{"compound": "TiTa₂Nb₂(110)", "space_group": "C2/m, no. 12", "system": "13.0 Å film", "method": "HISS", "remark": "doubtful: it includes the strain energy of another functional's geometry", "surface energy per unit area [J/m²]": 2.72}
{"compound": "V₄AlC₂P(112̄0)", "space_group": "P6̄m2, no. 187", "system": "7.4 Å film", "method": "DFT (LDA)", "remark": "doubtful: it includes the strain energy of another functional's geometry", "surface energy per unit area [J/m²]": 3.18}
{"compound": "VRhNiZn(110)", "space_group": "P4mm, no. 99", "system": "7.7 Å film", "method": "DFT (r2SCAN)", "surface energy per unit area [J/m²]": 2.15}
{"compound": "LaNi2SnP", "space_group": "P4/nmm", "system": "(100) surface, 6.4 Å film", "method": "vdW-DF-cx", "remark": "doubtful: it includes the strain energy of another functional's geometry", "surface energy per unit area [J/m²]": 1.47}
{"compound": "RhPt5Pd4", "space_group": "P4/mmm", "system": "(110) surface, 5.8 Å film", "method": "r2SCAN+SOC", "remark": "doubtful: it includes the strain energy of another functional's geometry", "surface energy per unit area [J/m²]": 2.01}
{"compound": "Mg₄La₃(001)", "space_group": "I4/mmm, no. 139", "system": "16.5 Å film", "method": "MACE-MPA-0 (machine-learned potential)", "surface energy per unit area [J/m²]": 0.67}
{"compound": "HgZn4SeTe4", "space_group": "R3m", "system": "(11-20) surface, 4.3 Å film", "method": "DFT (r2SCAN)", "surface energy per unit area [J/m²]": 0.20}
{"compound": "Sc3Zn4Si2", "space_group": "P-62m", "system": "(10-10) surface, 5.6 Å film", "method": "hybrid DFT (HSE06)", "remark": "doubtful: it includes the strain energy of another functional's geometry", "surface energy per unit area [J/m²]": 1.66}